[RPBE] Y2Ge5 (114) (No. 71), slab: large: adsorption energy of O by RPBE = -0.97 eV
[r2SCAN] Bi4UNb10TcO36 (No. 2) (remark: the magnetic order is undecided): largest atomic moment = 1.60 μB, magnetisation = 0.05 T, lead of parallel spins over the best other order = 0.0 meV per magnetic atom